Calculations on the platinum dialuminide(211) surface (Fm-3m) with r2SCAN+rVV10//rev-vdW-DF2 (remark: not checked against measurements; the surface reconstructs far from this termination) yield an electron work function of 4.39 eV.
Experimentally, Ir (fcc, Fm-3m) has a work function of 5.76 eV (single crystal, (111) face, field emission retarding potential). Calculations on the iridium(111) surface (Fm-3m) with rev-vdW-DF2 (remark: not checked against measurements) yield an electron work function of 5.74 eV.
Calculations on Rh(111) with 25% of its top-layer atoms replaced by Mn with RPBE (remark: the added element's arrangement is assumed) yield an electron work function of 4.74 eV.
Calculations on bare C54-TiSi2(001) with rev-vdW-DF2 (remark: the thin slab distorts; the surface is metastable, as it has a lower form) yield an electron work function of 4.03 eV.